DFT results

We ran r²SCAN on Si26C27P (F-43m) and found that its reflectance at a wavelength of 58.4 nm from time-dependent density functional theory is 44.8 %, its reflectance at a wavelength of 30.4 nm from time-dependent density functional theory is 0.81 %, its TD-DFT optical penetration depth δ_p at λ = 58.4 nm is 9.5 nm and its TD-DFT optical penetration depth δ_p at λ = 30.4 nm is 48.9 nm.

When 3C-SiC (F-43m) is calculated with LDA, the reflectance at a wavelength of 58.4 nm from time-dependent density functional theory is 37.5 %, the reflectance at a wavelength of 30.4 nm from time-dependent density functional theory is 0.69 %, the TD-DFT optical penetration depth δ_p at λ = 58.4 nm is 11.8 nm and the TD-DFT optical penetration depth δ_p at λ = 30.4 nm is 53.9 nm.

We ran r²SCAN on wurtzite-derived BeCN2 and found that its reflectance at a wavelength of 58.4 nm from time-dependent density functional theory is 31.2 %, its reflectance at a wavelength of 30.4 nm from time-dependent density functional theory is 3.05 %, its TD-DFT optical penetration depth δ_p at λ = 58.4 nm is 4.7 nm and its TD-DFT optical penetration depth δ_p at λ = 30.4 nm is 17.5 nm.

We ran r²SCAN on type-II clathrate Si and found that its reflectance at a wavelength of 58.4 nm from time-dependent density functional theory is 3.5 %, its reflectance at a wavelength of 30.4 nm from time-dependent density functional theory is 0.13 %, its TD-DFT optical penetration depth δ_p at λ = 58.4 nm is 68.7 nm and its TD-DFT optical penetration depth δ_p at λ = 30.4 nm is 381.2 nm.

We ran r²SCAN on Rh2Ir (Pnma) and found that its reflectance at a wavelength of 58.4 nm from time-dependent density functional theory is 28.7 %, its reflectance at a wavelength of 30.4 nm from time-dependent density functional theory is 2.56 %, its TD-DFT optical penetration depth δ_p at λ = 58.4 nm is 3.5 nm and its TD-DFT optical penetration depth δ_p at λ = 30.4 nm is 12.1 nm.

When W5Ir2B14 (Cmcm) is calculated with LDA, the reflectance at a wavelength of 58.4 nm from time-dependent density functional theory is 41.7 %, the reflectance at a wavelength of 30.4 nm from time-dependent density functional theory is 0.82 %, the TD-DFT optical penetration depth δ_p at λ = 58.4 nm is 5.9 nm and the TD-DFT optical penetration depth δ_p at λ = 30.4 nm is 19.8 nm.

When OsTc7N4 (P6_3/mmc) is calculated with r²SCAN, the reflectance at a wavelength of 58.4 nm from time-dependent density functional theory is 31.8 %, the reflectance at a wavelength of 30.4 nm from time-dependent density functional theory is 0.45 %, the TD-DFT optical penetration depth δ_p at λ = 58.4 nm is 4.3 nm and the TD-DFT optical penetration depth δ_p at λ = 30.4 nm is 21.3 nm.

We ran r²SCAN on ReRuB4 (Pmma) and found that its reflectance at a wavelength of 58.4 nm from time-dependent density functional theory is 44.4 %, its reflectance at a wavelength of 30.4 nm from time-dependent density functional theory is 1.16 %, its TD-DFT optical penetration depth δ_p at λ = 58.4 nm is 5.4 nm and its TD-DFT optical penetration depth δ_p at λ = 30.4 nm is 32.0 nm.